Computed values

ZnMoO4 (zinc molybdate) (C2/c, No. 15); GGA-PBEsol; strong optical absorption onset E_onset at 10 μm⁻¹: 3.034 eV; R(589 nm): 22.79 %; refractive index n (λ = 589 nm): 2.827; k (589 nm): 0.000; refractive index n (λ = 193 nm): 2.136; k (193 nm): 1.056
Pd3Cu7 (100) surface (C2/m, No. 12), 19.3 Å thick; r2SCAN meta-GGA; average nearest-neighbor distance: 2.545 angstrom; slab thickness between the outermost nuclei: 18.04 angstrom; min. internuclear distance: 2.483 angstrom
InGa4As2Sb3 (100) surface (I-4m2, No. 119), 4.3 Å thick; r2SCAN+rVV10; specific surface energy: 0.6 J/m^2
MoSTe (Pmmn, No. 59); r2SCAN+D3(BJ)-ATM; average volume per atom: 22 Å³/atom
Ti4Au4Al3Tl (P-43m, No. 215); HISS; CBM effective mass: 0.63 mₑ
Co3C2Se2O10 (C2/m, No. 12), substitutional nickel impurity at the cobalt site (Ni_Co) (site 1 of 2), 1 of 6 replaced; GGA-PBEsol (remark: doubtful: the moment doesn't fit the electron count, so bands are partly filled on this k-mesh); net spin magnetization integrated over the cell: 16.5 μ_B; largest on-site spin moment: 2.534 μ_B
RuRh4Al5 (101) surface (P4/mmm, No. 123), 5.8 Å thick; r2SCAN meta-GGA; density of states within about 0.2 eV of the Fermi energy: 0.571 states/eV per atom
CaRuSn (100) surface (P4/nmm, No. 129), 9.0 Å thick; TASK; density of states within about 0.2 eV of the Fermi energy: 0.439 states/eV per atom
Sc3Al2N5 (R-3m, No. 166), substitutional sulfur impurity at the nitrogen site (S_N) (site 3 of 3), 1 of 20 replaced; TPSS (remark: doubtful: it includes the strain energy of another functional's geometry); ΔE_sub: 2.0 eV
half-Heusler ZrRuSb (110) surface, 19.9 Å thick; GGA-PBEsol; WF: 4.0 eV
Cd2OTe (I-42d), neutral O vacancy, 32-atom cell; HSE06 hybrid DFT; density of states within about 0.4 eV of the Fermi energy: 0.011 states/eV per atom
Hf2CoSi2 (C2/m, No. 12), substitutional bismuth impurity at the silicon site (Bi_Si) (next to 3 Co, 5 Hf and 1 Si), 1 of 12 replaced; r2SCAN+SOC; density of states within about 0.4 eV of the Fermi energy: 0.544 states/eV per atom
Si4CGe3 (P-4m2, No. 115), neutral silicon vacancy (V_Si) (next to 4 Ge), supercell size: 64 atoms; GGA-PBEsol; density of states within about 0.4 eV of the Fermi energy: 0.139 states/eV per atom
Ge2Bi2Te5 (R3m, No. 160), substitutional aluminum impurity at the germanium site (Al_Ge) (site 2 of 2), 1 of 8 replaced; rVV10 (remark: doubtful: the moment doesn't fit the electron count, so bands are partly filled on this k-mesh); net spin magnetization integrated over the cell: 0.834 μ_B; largest on-site spin moment: 0.137 μ_B
Cs4SrCaMg2Bi4 (I-42m); HSE06 hybrid DFT; mass density: 4.931 g/cm3; average nearest-neighbor distance: 3.449 angstrom; lattice parameter a: 7.541 angstrom; cell length c: 18.28 angstrom; average nearest-neighbor distance around Sr (CN = 4): 3.243 angstrom; average nearest-neighbor distance around Ca (CN = 4): 3.144 angstrom
Zr5Zn (110) surface (P4/mmm, No. 123), 6.7 Å thick; r2SCAN+rVV10+SOC; WF: 4.0 eV